Within DFT-PBEsol, intermetallic IrAgRuAl9 (P4mm, #99) is found to have a formation energy of -0.25 eV per atom. Within DFT-PBE, titanium indium aluminum carbide (Ti4InAlC2) (P-6m2, #187) is found to have a volume of 14.6 Å³ per atom. strontium manganese iron oxide (Sr4MnFeO6) (Cc, #9) was studied in DFT (r2SCAN), where its magnetic moment equals 0.08 μB per atom. B2 ruthenium aluminide (+2% (111) biaxial strain, out-of-plane dimension fixed) was studied in DFT-PBEsol, where its mean distance to the nearest neighbour equals 2.577 Å, its shortest distance from Ru to its first shell of neighbours equals 2.577 Å and its longest distance from Ru to its first shell of neighbours equals 2.623 Å.